First-principles data

Formula & System & Theory & Remark & Segregation energy from a substitutional site in bulk MoSi2 (negative if bound) [eV] \\
\hline
As substituting for Si at the (114)[1-10] symmetric tilt grain boundary in C11b MoSi2 & substituting on the most compressed Si site, one solute atom per 0.81 nm² & r2SCAN & not checked against measurements & 0.10 \\